DFT results

compound & space group & system & method & result \\
\hline
TlPrP2S7 & P21/c & - & r2SCAN+rVV10 & DOS effective mass md* of the conduction band 3.4 m_e; effective density of states at the conduction band edge at 300 K 1.6e+20 cm^-3; gap to the next-higher conduction band 0.00 eV; effective hole mass 1.5 m_e; density of states effective mass of holes 2.0 m_e; Nv at 300 K 6.9e+19 cm^-3 \\
SrCrMnP2 & I-4m2 & - & r²SCAN & compression modulus 59 GPa \\
Ti4WIr5 & P4/mmm & - & r²SCAN & average Bader charge of Ti 1.52 e; average Bader charge of W 0.96 e; average Bader charge of Ir -1.41 e \\
KAgTiBr6 & P-31c & - & HSE06 & calculated Eg 2.1 eV \\
Ba7Al13 & P-3m1 & - & r²SCAN & volume-normalised absorption cross-section of a small spherical particle in water over 400–700 nm 15 μm²/μm³; volume-normalised absorption cross-section of a small spherical particle in water over 700–1350 nm 5.2 μm²/μm³ \\
Ti8NiAg3 & P4/mmm & - & r²SCAN & occupation n_3d per Ti atom 2.9; mean energy of the filled titanium 3d states measured from the Fermi level -1.43 eV; occupation n_3d per Ni atom 8.8; mean energy of the filled nickel 3d states measured from the Fermi level -2.63 eV; occupation n_4d per Ag atom 9.7; mean energy of the filled silver 4d states measured from the Fermi level -5.41 eV \\
NaOs(PO4)2 & C2/m & - & r2SCAN shifted to the HSE06 gap & 589 nm refractive index for polarization 6° off the c-axis 2.00; RI at 589 nm (vibration direction 12° from a) 2.08; n(589 nm) at 10° from the b axis 2.37 \\
Ti6GaSb & Amm2 & - & r²SCAN & maximum local spin magnetic moment μ_spin within a sphere 0.73 μB \\
Tl3InAt4 & I4/mmm & - & r2SCAN+rVV10 & hole effective mass mh* in the (001) plane 0.25 m_e; hole effective mass along the c axis 0.37 m_e \\
Ba3MgGe2 & Ibam & - & r²SCAN & DOS effective mass md* of the conduction band 0.38 m_e; effective density of states at the conduction band edge at 300 K 5.8e+18 cm^-3; gap to the next-higher conduction band 0.23 eV; effective hole mass 0.76 m_e; density of states effective mass of holes 0.84 m_e; Nv at 300 K 1.9e+19 cm^-3 \\
ZrRhP & P21/m & - & r²SCAN & ħω_p 2.19 eV; r.m.s. Fermi speed 3.10 ×10⁵ m/s; ρ·λ 34.1 ×10⁻¹⁶ Ω m²; lowest plasma frequency ωp 1.51 eV; max. plasma freq. 2.99 eV; ρ0λ along the best axis 20.2 ×10⁻¹⁶ Ω m² \\
IrAuZn2 & P4/mmm & - & r²SCAN & density of states at the Fermi energy 0.20 per eV per atom \\
BaAu4Al & C2/m & - & r²SCAN & Ba 5d PDOS at EF (states/eV/Ba atom) 0.37; Au 5d PDOS at EF (states/eV/Au atom) 0.055; Al 3p PDOS at EF (states/eV/Al atom) 0.42 \\
Ba6Ag2Zn & Fmmm & - & r2SCAN+rVV10 & occupation n_5p per Ba atom 6.0; mean energy of the filled barium 5p states measured from the Fermi level -14.41 eV; occupation n_4d per Ag atom 9.9; mean energy of the filled silver 4d states measured from the Fermi level -4.85 eV; occupation n_3d per Zn atom 10; mean energy of the filled zinc 3d states measured from the Fermi level -7.15 eV \\
HfRuIrIn & F-43m & - & r²SCAN & ε2 at 0.5 eV excluding the intraband (Drude) term 22; ε2 at 0.75 eV excluding the intraband (Drude) term 16; ε2 at 1 eV excluding the intraband (Drude) term 22; ε2 at 1.25 eV excluding the intraband (Drude) term 27; ε2 at 1.5 eV excluding the intraband (Drude) term 29; ε2 at 2 eV excluding the intraband (Drude) term 24 \\
Ba2Ca2Bi2Se & I4/mmm & - & r2SCAN+rVV10 & occupation n_4p per Se atom 5.4; centroid of the occupied Se 4p PDOS (E_VBM = 0) -3.68 eV \\
BaPuBr6 & R-3 & - & r2SCAN+rVV10 & m(Pu) 4.02 μB; m(Br) -0.04 μB \\
Sr2TiO(PO4)2 & Cc & - & r²SCAN & bulk modulus divided by modulus of rigidity 1.87; longitudinal wave velocity 6.60 km/s; shear sound velocity 3.68 km/s; average speed of sound 4.10 km/s; Debye temperature 531 K; minimum lattice thermal conductivity 1.5 W/(m K) \\
KNiPu2S4 & Cmcm & - & r²SCAN & formation energy -1.7 eV atom⁻¹ \\
NdAlH6 & R-3m & - & r²SCAN & hole effective mass mh* in the (001) plane 0.80 m_e; hole effective mass along the c axis 0.93 m_e \\
Pd3Cd2In & Cmmm & - & r²SCAN & width of the energy range where the principal components of Re ε differ in sign 0.00 eV; interband ε2 averaged over 800–2500 nm 9.3 \\
YPt4In4 & P63/mmc & - & r²SCAN & average Bader charge of Y 1.84 e; average Bader charge of Pt -1.16 e; average Bader charge of In 0.70 e \\
K2CdPuS4 & P2/m & - & r2SCAN+rVV10 & atomic volume 25 Å³/atom \\
Ba2NiRhSn4 & Amm2 & - & r²SCAN & ħω_p 3.83 eV; r.m.s. Fermi speed 5.74 ×10⁵ m/s; ρ·λ 20.0 ×10⁻¹⁶ Ω m²; lowest plasma frequency ωp 2.87 eV; max. plasma freq. 4.38 eV; ρ0λ along the best axis 15.6 ×10⁻¹⁶ Ω m² \\
Ca2Cu3AgP4 & P-4m2 & - & r²SCAN & occupation n_3d per Cu atom 9.7; mean energy of the filled copper 3d states measured from the Fermi level -3.47 eV; occupation n_4d per Ag atom 9.8; mean energy of the filled silver 4d states measured from the Fermi level -5.30 eV; occupation n_3p per P atom 4.2; mean energy of the filled phosphorus 3p states measured from the Fermi level -3.67 eV \\
CoAuSe4 & P2/m & - & r²SCAN & occupation n_3d per Co atom 7.7; mean energy of the filled cobalt 3d states measured from the Fermi level -2.18 eV; occupation n_5d per Au atom 9.3; mean energy of the filled gold 5d states measured from the Fermi level -5.11 eV; occupation n_4p per Se atom 4.3; mean energy of the filled selenium 4p states measured from the Fermi level -3.82 eV \\
SrMgPt & Pnma & - & r²SCAN & ħω_p 3.73 eV; r.m.s. Fermi speed 6.39 ×10⁵ m/s; ρ·λ 24.1 ×10⁻¹⁶ Ω m²; lowest plasma frequency ωp 3.36 eV; max. plasma freq. 4.06 eV; ρ0λ along the best axis 19.8 ×10⁻¹⁶ Ω m² \\
bilayer perovskite Sr3Rh2O7 & - & - & r²SCAN & net magnetization 0.2 μB/atom \\
Ti4InAlC2 & P-6m2 & - & r²SCAN & unscreened Drude plasma energy 3.72 eV; smallest principal Drude plasma energy ħω_p 1.78 eV; lowest volume plasmon energy Ep 15.91 eV; absorptance averaged over the solar spectrum in the opaque limit 49 %; T_lum (film thickness 10 nm) 24 %; width of the energy range where the principal components of Re ε differ in sign 0.00 eV \\
Zn2MnWN4 & I-42m & - & r²SCAN & DOS effective mass md* of the conduction band 0.76 m_e; effective density of states at the conduction band edge at 300 K 1.7e+19 cm^-3; separation between the lowest conduction band and the next one of the same spin 0.38 eV; effective hole mass 1.0 m_e; density of states effective mass of holes 1.5 m_e; Nv at 300 K 4.6e+19 cm^-3 \\
CaRuO3 (calcium ruthenium trioxide) & R-3 & 99Ru Mössbauer resonance & r²SCAN & chemical isomer shift of Ru relative to ruthenium metal -0.27 mm/s; e²qQ for Ru -1.35 mm/s; EFG tensor eigenvalue Vzz for Ru -17.4 ×10²¹ V/m²; electric field gradient asymmetry η at the ruthenium nucleus 0.00 \\
SrBiNbO6 & P-31c & - & r²SCAN & average Bader charge of Sr 1.71 e; average Bader charge of Bi 2.62 e; average Bader charge of Nb 2.87 e; average Bader charge of O -1.20 e \\